a (11-20)-oriented RuPdSi4 surface [R-3m, no. 166] (6.0 Å film) was studied in PBEsol, where its surface energy equals 1.38 J/m².

Within SevenNet-l3i5 (machine-learned potential), a (010)-oriented TiTaO4 surface [Cmmm, no. 65] (6.7 Å film) is found to have a surface energy of 0.52 J/m².

Within PBE, a (010)-oriented TaW3Ag surface [Cm, no. 8] (4.6 Å film) is found to have a surface energy of 2.34 J/m².

Within PBE, a (110)-oriented CuNi surface [P4/mmm, no. 123] (3.5 Å film) (remark: doubtful: it includes the strain energy of another functional's geometry) is found to have a surface energy of 1.85 J/m².